Calculated properties

Compound  Space group  Case  Method  Remark  Result
WTiMo2Te8  Pmm2  at 0.5 GPa  HSE06  -  mean density of states in a window of roughly ±0.4 eV centred on E<sub>F</sub> 0.315 states/eV per atom
tetragonal WCdAl<sub>2</sub>  I4/mmm  -  vdW-DF3-opt2  -  mean density of states in a window of roughly ±0.4 eV centred on E<sub>F</sub> 0.211 states/eV per atom
cubic VCr  Pm-3m  -  HSE06  -  mean density of states in a window of roughly ±0.4 eV centred on E<sub>F</sub> 0.812 states/eV per atom
RhPt5  P4/mmm  -  vdW-DF3-opt2  -  mean density of states in a window of roughly ±0.4 eV centred on E<sub>F</sub> 1.558 states/eV per atom
monoclinic InGa<sub>2</sub>As<sub>3</sub>  C2/m  on the lattice of InGa2P3  PBEsol  -  mean density of states in a window of roughly ±0.4 eV centred on E<sub>F</sub> 0.060 states/eV per atom
Ti2Mo2SSe7  P3m1  -  rMS-RPBEl  -  mean density of states in a window of roughly ±0.4 eV centred on E<sub>F</sub> 0.239 states/eV per atom
hexagonal HfNbN<sub>2</sub>  P-6m2  3 + 3 superlattice  r2SCAN  -  mean density of states in a window of roughly ±0.4 eV centred on E<sub>F</sub> 0.289 states/eV per atom
La3Ni2Au2  C2/m  -  r2SCAN-L  -  mean density of states in a window of roughly ±0.4 eV centred on E<sub>F</sub> 0.751 states/eV per atom
tetragonal RhAuNi<sub>2</sub>Ge<sub>2</sub>  P4mm  -  SCAN  -  mean density of states in a window of roughly ±0.4 eV centred on E<sub>F</sub> 0.239 states/eV per atom
orthorhombic BaMgAu<sub>2</sub>Zn  F222  -  rVV10  -  mean density of states in a window of roughly ±0.4 eV centred on E<sub>F</sub> 0.454 states/eV per atom
trigonal Zr<sub>3</sub>PtSe<sub>8</sub>  P-3m1  at 6 GPa  rVV10  -  mean density of states in a window of roughly ±0.4 eV centred on E<sub>F</sub> 0.220 states/eV per atom
TaCoNi  Imma  -  mBEEF  -  mean density of states in a window of roughly ±0.4 eV centred on E<sub>F</sub> 1.019 states/eV per atom
orthorhombic PtPdCoNi  Imma  -  PBEsol+SOC  -  mean density of states in a window of roughly ±0.4 eV centred on E<sub>F</sub> 1.423 states/eV per atom; maximum site-projected spin moment 1.954 Bohr magnetons; largest absolute orbital contribution to an atom's magnetic moment 0.124 Bohr magnetons
tetragonal Ti<sub>2</sub>GeSi<sub>3</sub>  P4/nmm  -  r2SCAN+D3(BJ)-ATM+SOC  -  mean density of states in a window of roughly ±0.4 eV centred on E<sub>F</sub> 0.707 states/eV per atom
tetragonal La<sub>5</sub>YAu<sub>4</sub>Ga<sub>2</sub>  I4mm  -  HSE06  doubtful: the average over energy may be far from the value at the Fermi level itself, and can even change the other way  mean density of states in a window of roughly ±0.4 eV centred on E<sub>F</sub> 0.628 states/eV per atom
tetragonal Mg<sub>4</sub>CuAl  I422  -  LDA  -  mean density of states in a window of roughly ±0.4 eV centred on E<sub>F</sub> 0.351 states/eV per atom
hexagonal Ba<sub>2</sub>Ag<sub>6</sub>AlGa<sub>3</sub>  P-6m2  -  r2SCAN+SOC  doubtful  mean density of states in a window of roughly ±0.4 eV centred on E<sub>F</sub> 0.484 states/eV per atom
Al2SnGeSe3S  Cm  -  OFR2  -  mean density of states in a window of roughly ±0.4 eV centred on E<sub>F</sub> 0.274 states/eV per atom
LuAl  Pm-3m  -  HSE06  -  mean density of states in a window of roughly ±0.4 eV centred on E<sub>F</sub> 0.362 states/eV per atom; highest zone-center phonon frequency of the computed cell 265.7 cm⁻¹
orthorhombic BaIn<sub>2</sub>  Imma  -  PBEsol  doubtful: the average over energy may be far from the value at the Fermi level itself, and can even change the other way  mean density of states in a window of roughly ±0.4 eV centred on E<sub>F</sub> 0.323 states/eV per atom
monoclinic Zr<sub>3</sub>Te<sub>2</sub>S<sub>2</sub>Se<sub>2</sub>  Cm  -  vdW-DF-cx  -  mean density of states in a window of roughly ±0.4 eV centred on E<sub>F</sub> 0.236 states/eV per atom
monoclinic Pd<sub>4</sub>Ge  P2/m  -  BEEF-vdW  -  mean density of states in a window of roughly ±0.4 eV centred on E<sub>F</sub> 0.516 states/eV per atom
monoclinic Cu<sub>10</sub>InSn  C2/m  -  PBEsol  doubtful: it relaxed to a cell whose proportions differ from the given one's by over 8%  mean density of states in a window of roughly ±0.4 eV centred on E<sub>F</sub> 0.286 states/eV per atom; highest zone-center phonon frequency of the computed cell 240.2 cm⁻¹; ΔE<sub>mix</sub> vs. Cmmm Cu<sub>5</sub>Sn and Cmmm Cu<sub>5</sub>In -1.923 meV atom⁻¹
Ni2PtTe6  R-3  -  PBEsol  -  mean density of states in a window of roughly ±0.4 eV centred on E<sub>F</sub> 0.498 states/eV per atom; Hill shear modulus 33.05 GPa; VRH-averaged elastic modulus E 84.72 GPa; highest zone-center phonon frequency of the computed cell 220.8 cm⁻¹; ΔE<sub>mix</sub> vs. P-3m1 PtTe<sub>2</sub> and P-3m1 NiTe<sub>2</sub> 5.866 meV atom⁻¹; ν<sub>VRH</sub> 0.281
Hf2Ta3MoC6  P-3m1  -  PBEsol  -  mean density of states in a window of roughly ±0.4 eV centred on E<sub>F</sub> 0.328 states/eV per atom; Hill shear modulus 215.9 GPa; VRH-averaged elastic modulus E 526.7 GPa; elastic stiffness coefficient c<sub>11</sub> 580.5 GPa; elastic stiffness coefficient c<sub>12</sub> 157.7 GPa; elastic stiffness coefficient c<sub>13</sub> 198.1 GPa
orthorhombic Ir<sub>6</sub>Zn<sub>3</sub>Al<sub>2</sub>Ga  Immm  +3.6% shear strain between [001] and [010]  optB88-vdW  -  mean density of states in a window of roughly ±0.4 eV centred on E<sub>F</sub> 0.293 states/eV per atom
tetragonal V<sub>4</sub>Ir<sub>6</sub>AlIn  I4/mmm  -  LDA  -  mean density of states in a window of roughly ±0.4 eV centred on E<sub>F</sub> 0.850 states/eV per atom
tetragonal ZrNb<sub>2</sub>N<sub>3</sub>  P4/nmm  -  mBEEF  -  mean density of states in a window of roughly ±0.4 eV centred on E<sub>F</sub> 0.386 states/eV per atom
HfMoGe  Pnma  -1% biaxial strain in the (010) plane  r2SCAN  -  mean density of states in a window of roughly ±0.4 eV centred on E<sub>F</sub> 0.405 states/eV per atom; E<sub>strained</sub> − E<sub>unstrained</sub> 2.712 meV atom⁻¹; average in-plane stress (tensile positive) -2.637 GPa
Nb11Os  Immm  at 12 GPa  HSE06  -  mean density of states in a window of roughly ±0.4 eV centred on E<sub>F</sub> 0.848 states/eV per atom
tetragonal Ba<sub>3</sub>MgAg<sub>2</sub>  P4/mmm  -  SG4  -  mean density of states in a window of roughly ±0.4 eV centred on E<sub>F</sub> 0.897 states/eV per atom
triclinic Mo<sub>4</sub>Cr  P-1  -  HSE06  -  mean density of states in a window of roughly ±0.4 eV centred on E<sub>F</sub> 0.491 states/eV per atom